First-principles data

Formula; System; Theory; Remark; Result
fcc-Ir(111)/Os₂Al₃-structured Ru₂Al₃(110) heterointerface; bottom-to-top order, 15:3 surface-cell match, maximum strain 2.1%, 25° twist between close-packed rows of successive crystals; DFT-r2SCAN; an idealized interface; "interlayer spacing between the lower Ir and the upper Ru₂Al₃ 2.30 Å; smallest Ir–Al spacing between the lower Ir and the upper Ru₂Al₃ 2.43 Å; smallest Ir–Ru spacing between the lower Ir and the upper Ru₂Al₃ 2.55 Å"
CsCl-type NiAl(110) / Al-terminated θ-CuAl2(110) junction; bottom → top, 7:4 surface cells, ε_max = 2.6%, close-packed rows ∥; DFT-r2SCAN; "an idealized interface; a lower structure may exist"; "interlayer spacing (between the lower NiAl and the upper CuAl2) 1.40 Å; shortest Al-Al distance (between the lower NiAl and the upper CuAl2) 2.61 Å; closest contact between aluminum in the NiAl below and copper in the CuAl₂ above 2.49 Å; closest contact between nickel in the NiAl below and aluminum in the CuAl₂ above 2.44 Å; closest contact between nickel in the NiAl below and copper in the CuAl₂ above 2.49 Å"